Calculated properties

- GeAl2ZrO6 (P-3m1, No. 164): MACE-MPA-0 (machine-learned potential) (remark: doubtful: it relaxed to a cell whose proportions differ from the given one's by over 8%) elastic constant C44 90.93 GPa, Poisson's ratio (Hill average) 0.327, longitudinal speed of sound in a polycrystal 7.158 km/s, transverse speed of sound in a polycrystal 3.630 km/s, elastic Debye temperature 543.8 K
- Mg2Sc2Ag3Zn (P-4m2, No. 115): PET-OMat-S (machine-learned potential) elastic constant C44 44.16 GPa, Poisson's ratio (Hill average) 0.326, longitudinal speed of sound in a polycrystal 4.327 km/s, transverse speed of sound in a polycrystal 2.200 km/s, elastic Debye temperature 275.2 K
- RhCoP (F-43m, No. 216): GGA-PBEsol elastic constant C44 61.66 GPa, Poisson's ratio (Hill average) 0.331, longitudinal speed of sound in a polycrystal 6.602 km/s, transverse speed of sound in a polycrystal 3.317 km/s, elastic Debye temperature 477.8 K
- BeCd4Se5 (I-4, No. 82): PET-OMat-S+D3(BJ) (machine-learned potential) elastic constant C44 26.86 GPa, Poisson's ratio (Hill average) 0.342, longitudinal speed of sound in a polycrystal 3.815 km/s, transverse speed of sound in a polycrystal 1.868 km/s, elastic Debye temperature 211.7 K
- Mg2ZnHgS4 (P-42m): PET-OMat-S (machine-learned potential) elastic constant C44 29.05 GPa, Poisson's ratio (Hill average) 0.334, longitudinal speed of sound in a polycrystal 4.622 km/s, transverse speed of sound in a polycrystal 2.305 km/s, elastic Debye temperature 269.9 K
- AlLaSn (P63/mmc, No. 194): GGA-PBEsol elastic constant C44 56.49 GPa, Drude plasma energy (mean over directions) 2.282 eV, Drude plasma energy (in the basal plane) 2.445 eV, Drude plasma energy (along c) 1.915 eV, resistivity times mean free path, ρλ (mean over directions) 55.85 10⁻¹⁶ Ω m², resistivity times mean free path, ρλ (in the basal plane) 50.27 10⁻¹⁶ Ω m²
- Sc2InSe (R3m, No. 160): MACE-MPA-0 (machine-learned potential) elastic constant C44 43.16 GPa, Poisson's ratio (Hill average) 0.284, longitudinal speed of sound in a polycrystal 4.427 km/s, transverse speed of sound in a polycrystal 2.431 km/s, elastic Debye temperature 284.3 K
- GaAlNP (R3m, No. 160): LDA elastic constant C44 54.16 GPa, Poisson's ratio (Hill average) 0.292, Vickers hardness (empirical estimate) 8.194 GPa, longitudinal speed of sound in a polycrystal 6.917 km/s, transverse speed of sound in a polycrystal 3.747 km/s, elastic Debye temperature 502.3 K
- BeCu2PbTe4 (I-4, No. 82): PET-OMat-S (machine-learned potential) elastic constant C44 22.01 GPa, Poisson's ratio (Hill average) 0.338, longitudinal speed of sound in a polycrystal 3.332 km/s, transverse speed of sound in a polycrystal 1.648 km/s, elastic Debye temperature 180.7 K
- zircon-type ScVO4: GGA-PBEsol elastic constant C44 27.55 GPa, highest zone-centre vibration of the computed cell 922.2 cm⁻¹, Poisson's ratio (Hill average) 0.367, longitudinal speed of sound in a polycrystal 7.681 km/s, transverse speed of sound in a polycrystal 3.521 km/s, elastic Debye temperature 521.0 K
- LiNbPtZn (F-43m, No. 216): GGA-PBEsol elastic constant C44 124.8 GPa, Poisson's ratio (Hill average) 0.301, longitudinal speed of sound in a polycrystal 5.051 km/s, transverse speed of sound in a polycrystal 2.696 km/s, elastic Debye temperature 369.8 K
- HgZn2S2Te (P3m1, No. 156): Stillinger-Weber (force field) elastic constant C44 25.87 GPa, Poisson's ratio (Hill average) 0.333, longitudinal speed of sound in a polycrystal 4.655 km/s, transverse speed of sound in a polycrystal 2.328 km/s, elastic Debye temperature 267.6 K
- MgScCu2 (Fm-3m, No. 225): HSE elastic constant C44 46.97 GPa, Poisson's ratio (Hill average) 0.301, longitudinal speed of sound in a polycrystal 5.056 km/s, transverse speed of sound in a polycrystal 2.696 km/s, elastic Debye temperature 352.3 K
- Rh4TiAl5 (P4/mmm): PET-OMat-S (machine-learned potential) elastic constant C44 106.3 GPa, Poisson's ratio (Hill average) 0.266, longitudinal speed of sound in a polycrystal 6.316 km/s, transverse speed of sound in a polycrystal 3.567 km/s, elastic Debye temperature 488.8 K
- Fe4Al3Si (P4/mmm, No. 123): HISS elastic constant C44 148.1 GPa, largest spin moment on one atom 1.157 μB
- AgCuIn2S4 (I-42m): SevenNet-l3i5 (machine-learned potential) elastic constant C44 24.10 GPa, Poisson's ratio (Hill average) 0.358, longitudinal speed of sound in a polycrystal 4.202 km/s, transverse speed of sound in a polycrystal 1.977 km/s, elastic Debye temperature 231.6 K
- VNiAs (P-62m): GGA-PBEsol elastic constant C44 96.58 GPa, Poisson's ratio (Hill average) 0.319, longitudinal speed of sound in a polycrystal 6.195 km/s, transverse speed of sound in a polycrystal 3.191 km/s, elastic Debye temperature 457.5 K
- ZnHg4Se2Te3 (I-4m2, No. 119): PET-MAD-S 1.6 (machine-learned potential) elastic constant C44 22.05 GPa, Poisson's ratio (Hill average) 0.345, longitudinal speed of sound in a polycrystal 2.924 km/s, transverse speed of sound in a polycrystal 1.421 km/s, elastic Debye temperature 150.2 K
- SrCaAuP (F-43m, No. 216): GGA-PBEsol elastic constant C44 20.42 GPa, Poisson's ratio (Hill average) 0.278, longitudinal speed of sound in a polycrystal 3.878 km/s, transverse speed of sound in a polycrystal 2.150 km/s, elastic Debye temperature 248.3 K
- Hg2Zn5S4Se3 (R3m, No. 160): Stillinger-Weber (force field) elastic constant C44 26.44 GPa, Poisson's ratio (Hill average) 0.334, longitudinal speed of sound in a polycrystal 4.415 km/s, transverse speed of sound in a polycrystal 2.202 km/s, elastic Debye temperature 260.4 K
- Ca2CoO3 (P-3m1, No. 164): HSE elastic constant C44 77.76 GPa, largest spin moment on one atom 2.720 μB, Poisson's ratio (Hill average) 0.301, longitudinal speed of sound in a polycrystal 7.144 km/s, transverse speed of sound in a polycrystal 3.808 km/s, elastic Debye temperature 550.3 K
- Nb3MoRu2 (P4/mmm, No. 123): HSE elastic constant C44 92.67 GPa, Poisson's ratio (Hill average) 0.307, longitudinal speed of sound in a polycrystal 6.307 km/s, transverse speed of sound in a polycrystal 3.330 km/s, elastic Debye temperature 440.8 K
- Nb2GaSb3 (P-4m2, No. 115): PET-OMAD-S (machine-learned potential) elastic constant C44 75.54 GPa, Poisson's ratio (Hill average) 0.249, longitudinal speed of sound in a polycrystal 4.976 km/s, transverse speed of sound in a polycrystal 2.877 km/s, elastic Debye temperature 350.5 K
- LiLuTe2 (P3m1): PET-OMat-S (machine-learned potential) elastic constant C44 2.41 GPa, Poisson's ratio (Hill average) 0.365